| Crystal | Symmetry | System | Theory | Remark | Result |
|---|---|---|---|---|---|
| gaseous WCp | - | name: (cyclopentadienyl)tungsten | B2GP-PLYP-D3(BJ)//ωB97X-D3(BJ) | not checked against measurements; a ground state's spin is unsure; a structure keeps a stray imaginary mode; the ion may have a lower form | IE_ad 6.30 eV |
| Al2O3 on GaN(0001) | - | Ga atom (bonded to 1 H at 1.54 Å and 3 N at 1.96 to 1.97 Å; 0.9 Å into the GaN from the interface at the Ga face (0001) of GaN) in a stack | PBEsol ΔSCF on HSE06 geometries | atoms' shifts narrowly missed their lab check; one small model of the interface; the glass has partly ordered | Ga 2p BE shift (reference: mean peak position inside the GaN) -0.29 eV; initial-state contribution to the Ga 2p core-level shift relative to the mean line inside the GaN -0.27 eV; final-state screening component of the Ga 2p XPS shift from the mean line in the bulk-like region of the GaN -0.02 eV |
| neutral Ni atom interacting with a neutral Zn atom in vacuum | - | classical trajectories on the repulsive branch of the lowest potential curve found, at the stated c.m. energy | scalar-relativistic CCSD(T) | not checked against measurements | momentum transfer cross-section σ_mt at a collision energy of 100 eV 3.50 Å²; momentum transfer cross-section σ_mt at a collision energy of 300 eV 2.19 Å² |
| clean Ir(111) surface | - | surface Ir atom (bonded to 9 Ir, and to Cl of the adsorbate; 0.1 Å above the adsorbate-free surface's top heavy atom; one of 2 alike) beside intact adsorbed AlCl3, adsorbed at a surface density of 0.98 × 10¹⁴ per cm² | RPBE ΔSCF on r2SCAN+rVV10 geometries | its lab check passed, but had no case like this | Ir 4f7/2 binding energy (referenced to the Fermi level, calibrated to one measured line) 60.58 eV; binding energy offset of the iridium 4f7/2 photoemission peak from the substrate's own peak -0.23 eV |
| low-density a-InGaZnO4 (ρ = 5.24 g/cm³) | - | H atom (of a hydroxyl; nearest O at 0.973 and 2.39 Å; its O has In at 2.11 Å (which has 5 O), Zn at 2.17 Å (4 O), Zn at 2.19 Å (4 O)) at interstitial H (charge +1; as a hydroxyl; nearest metals In at 2.6 Å, Zn at 2.7 Å, Zn at 2.7 Å, Zn at 2.7 Å and Ga at 3.3 Å) | HSE06 on r2SCAN geometries | such values missed their lab check, which had only other elements; a learned potential made the glass | quadrupolar coupling C_Q(²H) 0.280 MHz; EFG asymmetry parameter η 0.03 |
| zinc-blende AlAs | F-43m | Co(Al), charge state -1, 3 unpaired electrons | DFT-r2SCAN | - | Co displacement from the ideal lattice site 0.00 angstrom |
| Ru | P63/mmc | jump of one solute Nb atom into a neighboring Ru vacancy, 2.7 Å jump with fractional vector 1, 1, 0 | r2SCAN + a wind-force scattering model | this method missed its lab check; its sign is often wrong in transition metals | electron-wind coefficient K = Z*_wind ρ for current along the jump (negative for a push along the electron flow) 108 uOhm cm |
| CpTiCl3* + AlCl3* → CpTiCl2* + AlCl4* on the Al-terminated Al3Ti(110) surface | - | - | rev-vdW-DF2 | this method missed its lab check; a lower path, on which other bonds change too, may exist | activation barrier from reactants adsorbed at infinite separation 0.50 eV |
| H_i defect in amorphous Ga-Zn oxide, cation ratio Ga:Zn = 1:1 | - | average over samples | DD-PBE0 + transition-state theory with r2SCAN prefactors | a learned potential made the glass; the activation energy is too high, to judge by measurements | log10 of the effective defect diffusivity in cm²/s at 100 °C, Fermi level at the conduction band minimum, including trapping at charge -1 -27.6; log10 of the effective defect diffusivity in cm²/s at 200 °C, Fermi level at the conduction band minimum, including trapping at charge -1 -22.0; log10 of the effective defect diffusivity in cm²/s at 300 °C, Fermi level at the conduction band minimum, including trapping at charge -1 -18.3; log10 of the effective defect diffusivity in cm²/s at 400 °C, Fermi level at the conduction band minimum, including trapping at charge -1 -15.7 |
| CoSi2 | Fm-3m | free-standing (111) nanofilm (thickness 1.23 nm), 12 atomic layers thick, terminated on each side by Si 0.77 Å above the next Co plane before relaxation, ordered top-side O adsorption at 8.2×10¹⁴ atoms/cm² | RPBE on rescaled r2SCAN geometries | this method missed its lab check on elements' work functions | mean work function φ (upper and lower surfaces) 5.88 eV |
| gaseous Ni(CO)3(thf)⁻ | - | doublet, in loosely held pieces, anion of: tricarbonyl(tetrahydrofuran)nickel | ωB97X-D3(BJ) | - | minimum internuclear distance r_min(Ni–C) 1.772 angstrom |
| Mg/Ge co-substituted wurtzite AlN with cation-site fractions of 4.17% Mg and 4.17% Ge | - | unstressed single-domain crystal, disorder represented by a single Al44Mg2Ge2N48 quasirandom cell | DFT (LDA) | not checked against measurements | stiffness coefficient C11 385 GPa; stiffness coefficient C12 141 GPa; stiffness coefficient C13 110 GPa; stiffness coefficient C33 362 GPa; stiffness coefficient C44 112 GPa |
| wurtzite AlN | P63mc | Zr(Al), uncharged defect with 1 unpaired spin, mean over directions | r2SCAN + T-matrix and Boltzmann transport | this method missed its lab check; leaves out scattering by the defect's spin or reorientation; the change in the bonds probably reaches beyond the atoms calculated; the force constants are rough | phononic thermal conductivity at 300 K with 1 × 10¹⁷ defects per cubic centimeter 340 W/(m·K); lattice thermal conductivity at 300 K for a defect concentration of 1 × 10¹⁸ cm⁻³ 315 W/(m·K); lattice thermal conductivity κ_l (300 K, 1e19 defects/cm³) 227 W/(m·K); lattice contribution to the thermal conductivity at 300 K with 1 × 10²⁰ defects per cm³ 89.3 W/(m·K); lattice thermal conductivity at 300 K for a defect concentration of 1 × 10²¹ cm⁻³ 22.4 W/(m·K) |
| single W adatom on β-Si3N4(10-10) with 4.5 NH2 and 4.5 NH per nm² | - | prior to any reaction with the substrate | r2SCAN+rVV10 | this method missed its lab check; may include a change of the surface itself; rests on an intact structure that is metastable against reacting with the surface | energy released on adsorbing a free atom from vacuum (positive if exothermic) 1.06 eV |
| Mo(PF)F(a) → Mo(PF)(a) + F(a) on the Mo(110) facet | - | - | rev-vdW-DF2 | - | Mo-F bond length in the transition state (breaking bond) 3.03 angstrom; imaginary frequency of the transition state (magnitude, rigid slab) 72 cm-1; q_ads(TS), net Bader charge -1.29 e; ZPE correction to the forward barrier -0.02 eV |
| Ni_5 cluster adsorbed on bare tetragonal W2N(001) adopting the β-Mo2N structure | - | lowest total energy among the structures sampled, no cluster-surface reaction | r2SCAN+rVV10 | this method missed its lab check; rests on an intact structure that is metastable against reacting with the surface; the slab's magnetism may be an artefact; the surface is metastable, as it has a lower form | binding energy per atom relative to isolated adatoms (positive = bound) 0.13 eV; single-atom removal energy, referenced to an isolated adatom on the surface 0.58 eV; E_form per atom (vs. bulk metal) 0.22 eV; energy released per atom on forming the adsorbed cluster from free gas-phase atoms (positive if exothermic) 4.62 eV; energy required to break up into separate 3- and 2-atom clusters on the surface 0.80 eV |